Calculated properties

formula, symmetry, system, method, remark, pair binding energy (negative = bound) [eV]
Sn4Zr2S5ClSe6, No. 6, close pair, r²SCAN+D3(BJ)-ATM, -, 0.066
CoMg7Ge6O21, No. 2, close pair, r²SCAN+rVV10, doubtful: it includes the strain energy of another functional's geometry, -1.627
Zr3Ti5PN7, P1, close pair, r²SCAN+rVV10, doubtful: the reference from which the result counts may be unsound, -0.552
Cu4Ag2O7F, No. 1, middle pair, SevenNet-0 (machine-learned potential), -, -0.006
Ti4Si2CdSb5, No. 5, close pair, HSE06 hybrid DFT, doubtful: it includes the strain energy of another functional's geometry, 0.377
AlGa5MgN2P5, No. 1, close pair, WC, doubtful: it includes the strain energy of another functional's geometry, 0.041
Rb6Zr3S2F16, P1, middle pair, OFR2, doubtful: it includes the strain energy of another functional's geometry, -2.842
Cs6Na2Pb7Sb, P1, far pair, HSE06 hybrid DFT, doubtful: it includes the strain energy of another functional's geometry, 0.040
BiTa4S7, No. 166, far pair, TM, doubtful: it includes the strain energy of another functional's geometry, -0.061
Ga9TeSe5S3, No. 143, far pair, r²SCAN+D3(BJ), doubtful: the reference from which the result counts may be unsound, -0.024
GaAl11Cu6Ir6, No. 8, far pair, r2SCAN meta-GGA, "doubtful: the cells may differ in a second way, such as a distortion that only some of them made, so their differences needn't come from the stated change", 0.008
Ta4GeS7, No. 8, close pair, rev-vdW-DF2, doubtful: it includes the strain energy of another functional's geometry, -1.072
Fe8Al5ZnGe2, I4mm, far pair, r2SCAN meta-GGA, "doubtful: the cells may be in different spin or electronic states, so their differences needn't come from the stated change", -0.441
Ru2Mn4Nb5Hf, No. 107, close pair, DFT-LDA, doubtful: it includes the strain energy of another functional's geometry, -0.266
BiPt14Si20, No. 6, middle pair, r2SCAN meta-GGA, "doubtful: the cells may differ in a second way, such as a distortion that only some of them made, so their differences needn't come from the stated change", -0.083
AgNi7B4, No. 74, middle pair, r²SCAN+SOC, doubtful: it includes the strain energy of another functional's geometry, -0.221